compound & symmetry & method & effective hole mass m$_{h}$* along the direction of smallest mass [m0] & m$_{h}$* along the heaviest direction [m0] & density of states effective mass of holes m$_{dh}$ [m0] & separation ΔE between the top valence band and the next lower band at the hole band edge [eV] & smallest energy separation to the next band among states near the valence band maximum [eV] & abs(E$_{v}$↑ − E$_{v}$↓) [eV] \\
\hline
ScGeSe3 & R-3 & a calculation of effective masses (r2SCAN on HSE06+D3's structure, without spin-orbit coupling) & 0.95 & 1.27 & 4.23 & 0.01 & 0.00 & 0.00 \\
CdInSbTe & R3m, #160 & r2SCAN+rVV10 & 0.28 & 1.16 & 0.87 & 0.00 & 0.00 & 0.00 \\